DFT results

* La2Yb2Te5 [P-4m2]: r2SCAN+rVV10 formation enthalpy -1.8 eV/atom
* CrAs [P4/nmm]: r²SCAN (remark: the magnetic order is undecided) maximum atomic magnetic moment μ_max 3.02 μB, spontaneous magnetization 0.00 T, absolute DOS spin polarization at EF 0.00 %, energy advantage of parallel spin alignment over the best alternative arrangement -1 meV per magnetic atom; vs observed: CrAs (MnP type, Pnma): ordered moment = 1.7 μB (for Cr, double helical order); CrAs (zincblende, F-43m): saturation magnetisation = 0.704 T
* MgCu2Ag [Fm-3m, no. 225]: r²SCAN V/N 15 Å³ per atom
* FeB2 [P21/m]: r²SCAN (remark: the magnetic order is undecided) maximum atomic magnetic moment μ_max 1.76 μB, spontaneous magnetization 0.00 T, absolute DOS spin polarization at EF 0.00 %, energy advantage of parallel spin alignment over the best alternative arrangement -1 meV per magnetic atom
* CaMg3Nb5 [P21/m]: r²SCAN density ρ 4.97 g/cm3, signed distance to the hull of all other phases (positive above) 62 meV/atom, E_coh per atom 4.36 eV/atom, DOS(EF) 0.94 per eV per atom
* GeAs2Se5 [P2]: r2SCAN+rVV10 density ρ 4.54 g/cm3, signed distance to the hull of all other phases (positive above) 57 meV/atom, E_coh per atom 3.10 eV/atom
* YScSe3 [Pnma, no. 62]: G0W0 with spin-orbit coupling theoretical band-gap energy 2.5 eV
* ScSnO2 [R-3m], (0001) surface: r²SCAN work function φ 3.0 eV